{"formula": "ZrRhPt", "sg": "P6_3/mmc, #194", "xc": "vdW-DF-cx", "enthalpy of formation [eV atom⁻¹]": -0.90}
{"formula": "SbAsN6", "sg": "R3", "case": "+1% uniaxial strain along [11-20]", "xc": "PET-OMAD-S (machine-learned potential)", "energy relative to the unstrained structure [meV/atom]": 0.208, "uniaxial stress (+ tensile, − compressive) [GPa]": 0.737}
{"formula": "chalcopyrite CdSnP2", "sg": "I-42d, #122", "xc": "LDA", "theoretical E_g^dir [eV]": 0.176, "measured": "band gap = 1.2 eV"}
{"formula": "RbCuCl2", "sg": "C2/m, #12", "xc": "HISS", "theoretical band gap [eV]": 5.46}
{"formula": "PtPdNi2Si2", "sg": "P4mm, #99", "xc": "r2SCAN", "enthalpy of formation [eV atom⁻¹]": -0.66}
{"formula": "TaMoAu2", "sg": "Cmmm, #65", "xc": "MS-B86bl", "enthalpy of formation [eV atom⁻¹]": 0.02}
{"formula": "Ba2ZnCuAl6", "sg": "R-3m, #166", "xc": "r2SCAN+rVV10+SOC", "electronic DOS in a window of about ±0.2 eV centered on the Fermi energy [states/eV per atom]": 0.481}
{"formula": "Li2Ba2ZrS5", "sg": "C2/m", "case": "+1% biaxial strain in the (001) plane", "xc": "r2SCAN", "maximum distance from Zr to its first-shell neighbors [Å]": 2.677, "strain perpendicular to the (001) plane [%]": -0.929}
{"formula": "MgGa2S3Se", "sg": "P1, #1", "xc": "r2SCAN", "remark": "without LO-TO splitting", "ω_max(Γ) [cm^-1]": 360}
{"formula": "Au2Tl2I3Br5", "sg": "P1", "xc": "HSE06", "theoretical band gap [eV]": 1.03}
{"formula": "Y2RuNi", "sg": "P4/mmm, #123", "xc": "MS-B86bl", "enthalpy of formation [eV atom⁻¹]": -0.33}
{"formula": "In5As4Sb", "sg": "Imm2", "xc": "r2SCAN", "⟨d_NN⟩ [Å]": 2.662, "unit-cell edge length a [Å]": 4.386, "lattice parameter b [Å]": 21.93, "unit-cell parameter c [Å]": 6.190, "average In-site bond length (4 nearest neighbors) [Å]": 2.686}
{"formula": "KMg4PAs2", "sg": "P4/mmm, #123", "xc": "r2SCAN", "enthalpy of formation [eV atom⁻¹]": -0.79}
{"formula": "ordered Ba0.5Sr0.5Te", "sg": "R3m, #160", "xc": "DD-RSH-CAM", "theoretical band gap [eV]": 2.88}
{"formula": "GdSnS", "sg": "P4/nmm", "xc": "optB86b-vdW+U", "theoretical band gap [eV]": 0.00}
{"formula": "CaBeSe2", "sg": "I-42d, #122", "xc": "r2SCANh", "theoretical band gap [eV]": 3.37}
{"formula": "Zn3Sb6Se2S", "sg": "Cm, #8", "xc": "GLLB-SC", "theoretical band gap [eV]": 0.55}
{"formula": "Hf3TiN4Br4", "sg": "Pm", "xc": "LDA", "remark": "doubtful: it includes the strain energy of another functional's geometry", "enthalpy of formation [eV atom⁻¹]": -2.18}
{"formula": "27R-SiC", "sg": "R3m, #160", "case": "ε = +3% along [1-100], all other strain components zero", "xc": "r2SCAN", "theoretical band gap [eV]": 2.20, "measured": "unstrained SiC (6H, P63mc): band gap = 3.02 eV (298 K)"}
{"formula": "RhCu8", "sg": "I4/mmm, #139", "xc": "HSE06", "enthalpy of formation [eV atom⁻¹]": 0.00}
{"formula": "Ti4Al", "sg": "I4/m, #87", "xc": "r2SCAN-L", "electronic DOS in a window of about ±0.2 eV centered on the Fermi energy [states/eV per atom]": 1.294}
{"formula": "GaAl6BN8", "sg": "F-43m, #216", "case": "under an applied pressure of 4.5 GPa", "xc": "r2SCAN", "unit-cell edge length a [Å]": 8.554, "volumetric mass density [g/cm^3]": 3.762, "⟨d_NN⟩ [Å]": 1.796, "minimum first-shell coordination distance d_min of Ga [Å]": 1.891, "maximum distance from Ga to its first-shell neighbors [Å]": 1.891, "volume strain ε_V [%]": -1.944}
{"formula": "LaBiAl2O6", "sg": "R3, #146", "xc": "PBEsol", "elastic tensor component C13 [GPa]": 76.31, "elastic tensor component C33 [GPa]": 322.5, "elastic tensor component C44 [GPa]": 98.62, "Poisson's ratio (Voigt–Reuss–Hill average)": 0.245, "polycrystalline longitudinal sound velocity [km s⁻¹]": 6.409, "S-wave velocity of the polycrystalline material [km s⁻¹]": 3.726}
{"formula": "TiMo2Se6", "sg": "P3m1, #156", "xc": "MS-B86bl", "remark": "doubtful: it includes the strain energy of another functional's geometry", "enthalpy of formation [eV atom⁻¹]": -0.71}